{"compound": "Ga₆InAs₆Sb", "space_group": "#8", "system": "neutral gallium monovacancy (V_{Ga}) (site 3 of 6), 42-atom cell, from the pure elements", "method": "DFT-r2SCAN", "remark": "doubtful", "defect formation energy [eV]": 3.7}
{"compound": "CaPd7", "space_group": "Fm-3m", "system": "neutral Ca vacancy, 32-atom cell, Pd-rich", "method": "DFT-PBEsol", "defect formation energy [eV]": 1.2}
{"compound": "Au-Ag-Ga compound AuAg₄Ga", "space_group": "#38", "system": "neutral gold antisite on the gallium site (Au_{Ga}), 36-atom cell, from the pure elements", "method": "PET-MAD-S 1.6 (machine-learned potential)", "defect formation energy [eV]": -0.3}
{"compound": "Ca2Pt4Zn3Ga", "space_group": "P-4m2", "system": "neutral Zn vacancy (4-fold site), 30-atom cell, from the pure elements", "method": "DFT-HSE06", "remark": "doubtful: it includes the strain energy of another functional's geometry", "defect formation energy [eV]": 1.3}
{"compound": "Mg-Hf-Pt compound Mg₂Hf₂Pt₃", "space_group": "#160", "system": "neutral platinum monovacancy (V_{Pt}) (site 1 of 3), 28-atom cell, from the pure elements", "method": "PET-OMAD-S (machine-learned potential)", "defect formation energy [eV]": 3.5}
{"compound": "Sr-Ca-Au-Al compound SrCaAuAl", "space_group": "#38", "system": "neutral calcium monovacancy (V_{Ca}), 24-atom cell, from the pure elements", "method": "MACE-MPA-0 (machine-learned potential)", "defect formation energy [eV]": 1.7}
{"compound": "Sc-Hf-Fe compound ScHf₂Fe₉", "space_group": "#166", "system": "neutral hafnium monovacancy (V_{Hf}), 36-atom cell, from the pure elements", "method": "DFT-r2SCAN", "defect formation energy [eV]": 4.3}
{"compound": "SnTiS₃Se", "system": "neutral sulfur monovacancy (V_{S}) (site 4 of 6) in a sheet, 36-atom cell, from the pure elements", "method": "r2SCAN+rVV10", "remark": "doubtful: it includes the strain energy of another functional's geometry", "defect formation energy [eV]": 1.8}
{"compound": "ordered CdSe₀.₆₂₅Te₀.₃₇₅", "space_group": "#156", "system": "neutral selenium monovacancy (V_{Se}) (site 5 of 5), 48-atom cell, from the pure elements", "method": "r2SCAN+rVV10", "remark": "doubtful: it includes the strain energy of another functional's geometry", "defect formation energy [eV]": 3.3}
{"compound": "Mg4NiAu2", "space_group": "R-3m", "system": "neutral Au-on-Mg antisite (7-fold site), 28-atom cell, from the pure elements", "method": "DFT-PBEsol", "defect formation energy [eV]": 0.5}
{"compound": "AgTl2CrCl6", "space_group": "C2/m", "system": "neutral Cr interstitial, 30-atom cell, from the pure elements", "method": "r2SCAN+rVV10", "remark": "doubtful: it includes the strain energy of another functional's geometry", "defect formation energy [eV]": 0.7}
{"compound": "Ta-Ir-Zn compound TaIrZn₂", "space_group": "#119", "system": "neutral iridium antisite on the zinc site (Ir_{Zn}) (site 2 of 2), 32-atom cell, from the pure elements", "method": "r2SCAN+rVV10", "defect formation energy [eV]": -0.4}
{"compound": "Al₃In₃As₅Sb", "space_group": "#156", "system": "neutral aluminum monovacancy (V_{Al}) (next to 1 As and 3 Sb), 36-atom cell, from the pure elements", "method": "DFT-PBEsol", "remark": "doubtful", "defect formation energy [eV]": 2.2}
{"compound": "NiCu5Al2", "space_group": "P4/mmm", "system": "neutral Al vacancy (next to 8 Cu and 4 Ni), 32-atom cell, from the pure elements", "method": "DFT-HSE06", "remark": "doubtful: it includes the strain energy of another functional's geometry", "defect formation energy [eV]": 2.6}
{"compound": "CaPt3B", "space_group": "P-31m", "system": "neutral Ar interstitial, 30-atom cell, from the pure elements", "method": "r2SCAN+SOC", "remark": "doubtful: it includes the strain energy of another functional's geometry", "defect formation energy [eV]": 7.0}
{"compound": "Pt-Ni-Ag-Cu compound Pt₂NiAgCu₈", "space_group": "#10", "system": "neutral copper monovacancy (V_{Cu}) (site 5 of 5), 24-atom cell, from the pure elements", "method": "DFT-PBEsol", "defect formation energy [eV]": 1.6}